Computed values

| formula | symmetry | case | theory | remark | result |
|---|---|---|---|---|---|
| SrNi2Ge | P63/mmc | neutral Ni vacancy, 32-atom cell | HSE06 | - | N(E) within ~0.4 eV of E_F 0.426 states/eV per atom |
| tetragonal V3Te2 | I4/mmm, No. 139 | Se(Te), sublattice concentration 1/10 | vdW-DF-cx | - | N(E) within ~0.4 eV of E_F 0.735 states/eV per atom |
| monoclinic WTi8CrC10 | C2/m, No. 12 | - | HSE06 | - | N(E) within ~0.4 eV of E_F 0.133 states/eV per atom; electron spin polarization in an energy window around E_F -6.85 %; largest local magnetic moment (spin contribution) 2.446 μ_B |
| tetragonal Ti2MnIr2NiAl2 | P-4m2, No. 115 | - | vdW-DF3-opt2 | - | N(E) within ~0.4 eV of E_F 0.481 states/eV per atom |
| tetragonal Nb3WMo4 | P4/mmm, No. 123 | Ta(Mo) (8-fold site), x_Ta = 12.5% | HSE06 | - | N(E) within ~0.4 eV of E_F 0.507 states/eV per atom |
| IrSn | P-3m1 | Hf substituting for Sn, 1 in 18 | LDA | - | N(E) within ~0.4 eV of E_F 0.441 states/eV per atom |
| tetragonal Sc2Rh4Cu2B | I4/mmm, No. 139 | - | HISS | - | N(E) within ~0.4 eV of E_F 0.180 states/eV per atom |
| orthorhombic CuNi3Al6 | Amm2, No. 38 | - | r2SCAN+rVV10 | - | N(E) within ~0.4 eV of E_F 0.216 states/eV per atom |
| Ba3Au3Ag2 | P21/m | - | rev-vdW-DF2 | - | N(E) within ~0.4 eV of E_F 0.439 states/eV per atom |
| trigonal Co2AlSi2 | P-3m1, No. 164 | Ga(Si), sublattice concentration 1/18 | r2SCAN+rVV10 | - | N(E) within ~0.4 eV of E_F 0.359 states/eV per atom |
| hexagonal Mg2Ga | P-62m, No. 189 | Sn(Mg) (13-fold site), sublattice concentration 1/18 | LDA | doubtful | N(E) within ~0.4 eV of E_F 0.327 states/eV per atom |
| rhombohedral Sc2InN | R-3m, No. 166 | - | PBEsol | - | N(E) within ~0.4 eV of E_F 0.514 states/eV per atom |
| CuAl2-type FeGe2 | - | In(Fe), sublattice concentration 1/8 | r2SCAN | - | N(E) within ~0.4 eV of E_F 0.413 states/eV per atom; electron spin polarization in an energy window around E_F -2.33 %; total spin magnetic moment of the cell 12.07 μ_B; largest local magnetic moment (spin contribution) 2.415 μ_B |
| orthorhombic Ru5AuGa6 | Immm, No. 71 | V(Ga)^{0} (next to 1 Au, 6 Ga and 7 Ru), periodic cell with 24 atoms | HISS | - | N(E) within ~0.4 eV of E_F 0.339 states/eV per atom |
| rhombohedral MgPb2Sn2S5 | R3m, No. 160 | - | PBEsol | - | N(E) within ~0.4 eV of E_F 0.050 states/eV per atom |
| tetragonal CoNi3Cu4 | P-4m2, No. 115 | Fe(Co), sublattice concentration 1/4 | r2SCAN | - | N(E) within ~0.4 eV of E_F 0.777 states/eV per atom; electron spin polarization in an energy window around E_F -55.98 %; total spin magnetic moment of the cell 14.62 μ_B; largest local magnetic moment (spin contribution) 3.213 μ_B |
| rhombohedral Ag5Cu4 | R3, No. 146 | Cd(Ag) (site 1 of 3), sublattice concentration 1/20 | r2SCAN+SOC | - | N(E) within ~0.4 eV of E_F 0.270 states/eV per atom |
| orthorhombic Nb5Si3 | Fmmm, No. 69 | Cr(Si) (9-fold site), sublattice concentration 1/12 | PBEsol | - | N(E) within ~0.4 eV of E_F 0.532 states/eV per atom |
| cubic WCrMn4 | F-43m, No. 216 | Cu(Cr), sublattice concentration 1/4 | SOGGA11 | - | N(E) within ~0.4 eV of E_F 1.468 states/eV per atom; electron spin polarization in an energy window around E_F -1.62 %; total spin magnetic moment of the cell 0.984 μ_B; largest local magnetic moment (spin contribution) 0.553 μ_B |
| ScRuGa5 | P4/mmm | neutral Sc vacancy, 28-atom cell | HSE06 | - | N(E) within ~0.4 eV of E_F 0.336 states/eV per atom |
| monoclinic Zr3PtRhPdAlIn2 | Pm, No. 6 | - | HSE06 | - | N(E) within ~0.4 eV of E_F 0.239 states/eV per atom |
| Mg3Ir2CuIn3 | P-62m | - | AM05 | - | N(E) within ~0.4 eV of E_F 0.410 states/eV per atom |
| tetragonal Rh3Si | I4/mcm, No. 140 | - | r2SCAN+SOC | - | N(E) within ~0.4 eV of E_F 0.801 states/eV per atom |
| tetragonal YIrAl4Si2 | P4/mmm, No. 123 | Zn(Al), sublattice concentration 1/16 | OFR2 | - | N(E) within ~0.4 eV of E_F 0.302 states/eV per atom |